According to r²SCAN, the (11-20) surface of Ca2AgAuAs2 [P-6m2] (4.4 Å film) has an electron affinity of 3.37 eV.

According to r2SCAN+SOC, a neutral I vacancy (site 1 of 3) in La6Ge3I5 [P-1] (28-atom cell, from the pure elements) (remark: doubtful: it includes the strain energy of another functional's geometry) has a defect formation energy of 3.86 eV.

At the DFT-LDA level, a neutral native O interstitial in MgSn$_2$O$_3$ [Pmmn] (24-atom cell, from the pure elements) (remark: doubtful: it includes the strain energy of another functional's geometry) shows a defect formation energy of -2.76 eV.

At the r2SCAN+SOC level, the (010) surface of VRh5 [Cmmm] (22.5 Å film) shows a density of states within about 0.2 eV of the Fermi level of 0.849 states/eV per atom.

At the HSE level, a (100)-oriented RhCoP surface [P4/nmm] (19.2 Å film) shows a density of states within about 0.2 eV of the Fermi level of 0.495 states/eV per atom.

According to OFR2, a La atom occupying a Ba lattice site in Ba$_2$CaReO$_6$ [Fm$\bar{3}$m] (1 in 8) has a density of states within about 0.4 eV of the Fermi level of 0.543 states/eV per atom.

According to rMS-RPBEl, the (11-20) surface of V3AgS6 [R-3] (10.9 Å film) (remark: doubtful: it includes the strain energy of another functional's geometry) has a surface energy of -0.03 J/m2.

At the r²SCAN level, a (110)-oriented ScV$_2$ surface [I4/mmm] (11.2 Å film) shows a mean distance to the nearest neighbour of 2.535 Å, a distance between the film's outermost nuclei of 9.461 Å and a shortest distance between two atoms of 2.328 Å.

At the HSE03 level, the (100) surface of Ti5Te [Cmmm] (8.1 Å film) shows a density of states within about 0.2 eV of the Fermi level of 1.045 states/eV per atom.

At the r2SCAN+rVV10 level, a Pb atom occupying an As lattice site in HfTiAsP [P$\bar{3}$m1] (1 in 8) shows a substitution energy of 2.54 eV.

According to GGA-PBEsol, Pd substituting for Ir in CrIr [P-6m2] (1 in 18) has a density of states within about 0.4 eV of the Fermi level of 0.940 states/eV per atom.

At the evGW0@r2SCAN level, a neutral Se antisite on the Te site in Ge$_4$Se$_3$Te [Pm] (32-atom cell) shows a theoretical widest gap near the Fermi level of 1.213 eV and a theoretical gap between filled and empty levels of 1.213 eV.